Q: What does WC give for a cadmium dopant on an indium site (CdIn) in InY3O (space group Pm-3m) (1-in-8 replacement) (remark: doubtful: it includes the strain energy of another functional's geometry)?
A: The substitution energy is 0.36 eV.

Q: What does MACE-MPA-0 (machine-learned potential) give for an aluminum dopant on a gallium site (AlGa) in GaHf5Sb3 (space group P6_3/mcm) (1-in-4 replacement)?
A: The substitution energy is 0.58 eV.

Task: estimate the SOGGA result for a tungsten dopant on a scandium site (WSc) in InSc2YN (space group P2/m) (1-in-12 replacement) (remark: doubtful: it includes the strain energy of another functional's geometry).
Answer: substitution energy 2.76 eV

Task: estimate the DFT-HSE06 result for a silver dopant on an antimony site (AgSb) in ordered HfSb0.25As0.5P0.25 (space group P-6m2) (1-in-4 replacement).
Answer: substitution energy 2.25 eV

Task: estimate the DFT-PBEsol result for a germanium dopant on a gallium site (GeGa) (site 3 of 3) in Ga5Rh6Sc (space group C2/m) (1-in-15 replacement).
Answer: substitution energy 0.77 eV

Q: What does DFT-r2SCAN give for a lead dopant on a tin site (PbSn) in SnHgCu2S4 (space group I-42m) (1-in-4 replacement)?
A: The substitution energy is 0.79 eV.

Task: estimate the DFT-r2SCAN result for a germanium dopant on an antimony site (GeSb) in Ca2Sb2O7 (space group Fd-3m) (1-in-8 replacement).
Answer: substitution energy 0.47 eV

Q: What does DFT (LDA) give for In substituting for Ge (site 1 of 3) in La2Ni3AlGe4 (space group C222) (1 in 12) (remark: doubtful: it includes the strain energy of another functional's geometry)?
A: The substitution energy is 0.71 eV.

Q: What does MACE-MPA-0 (machine-learned potential) give for a tungsten dopant on a scandium site (WSc) in Pt9Sc2Y (space group P4/mmm) (1-in-4 replacement)?
A: The substitution energy is 3.25 eV.

Task: estimate the r2SCAN+SOC result for a copper dopant on a gold site (CuAu) (12-fold site) in AlAu5Mg (space group P4/mmm) (1-in-20 replacement).
Answer: substitution energy 0.36 eV

Task: estimate the DFT-HSE06 result for Cl substituting for Te (site 1 of 3) in NbW3S5Te3 (space group P3m1) (1 in 12) (remark: doubtful: it includes the strain energy of another functional's geometry).
Answer: substitution energy -0.38 eV

Task: estimate the MACE-MPA-0 (machine-learned potential) result for a nickel dopant on a platinum site (NiPt) in AlPtRuMo5 (space group Pmm2) (1-in-4 replacement).
Answer: substitution energy 0.57 eV

Task: estimate the rVV10 result for Ge substituting for Al (next to 6 Al and 8 Ru) in Ru3AuAl4 (space group Pmmm) (1 in 16) (remark: doubtful: it includes the strain energy of another functional's geometry).
Answer: substitution energy 1.26 eV

Q: What does DFT-HSE06 give for a cadmium dopant on a bismuth site (CdBi) in AlBi2ScO6 (space group P2_1/c) (1-in-8 replacement) (remark: doubtful: it includes the strain energy of another functional's geometry)?
A: The substitution energy is 1.28 eV.

Task: estimate the r2SCAN+D3(BJ)-ATM result for a germanium dopant on an indium site (GeIn) (6-fold site) in In2Ba2O5 (space group Ima2) (1-in-8 replacement).
Answer: substitution energy 0.99 eV

Task: estimate the optB86b-vdW result for a barium dopant on a potassium site (BaK) in RuYKH6 (space group F-43m) (1-in-8 replacement) (remark: doubtful: it includes the strain energy of another functional's geometry).
Answer: substitution energy -0.18 eV

Task: estimate the DFT-PBEsol result for a gold dopant on a palladium site (AuPd) in Pd3RhAs8 (space group R-3) (1-in-6 replacement).
Answer: substitution energy 0.68 eV

Task: estimate the r2SCAN+SOC result for a zirconium dopant on a niobium site (ZrNb) in AuRhNb6 (space group Pm-3) (1-in-24 replacement) (remark: doubtful: it includes the strain energy of another functional's geometry).
Answer: substitution energy -0.22 eV

Q: What does HSE06+D3(BJ) give for a rhenium dopant on a titanium site (ReTi) in 1T-TiS2 (1-in-9 replacement)?
A: The substitution energy is 4.16 eV.

Q: What does r2SCAN+rVV10 give for a calcium dopant on a lanthanum site (CaLa) in orthorhombic InLaO3 (1-in-8 replacement)?
A: The substitution energy is 4.01 eV.

Task: estimate the DFT-HSE06 result for a gallium dopant on a tin site (GaSn) (site 3 of 3) in Sn2CuAu (space group P-1) (1-in-12 replacement).
Answer: substitution energy -0.01 eV

Q: What does PET-MAD-S 1.6 (machine-learned potential) give for a tellurium dopant on a selenium site (TeSe) (6-fold site) in AgScSe2 (space group R3m) (1-in-14 replacement)?
A: The substitution energy is 0.65 eV.

Task: estimate the DFT-PBEsol result for Al substituting for Si (site 1 of 2) in Sn3Ge2Si (space group Pmm2) (1 in 4).
Answer: substitution energy -0.09 eV

Q: What does DFT-PBEsol give for a gallium dopant on an aluminum site (GaAl) in antiperovskite AlY3C (1-in-8 replacement)?
A: The substitution energy is -0.32 eV.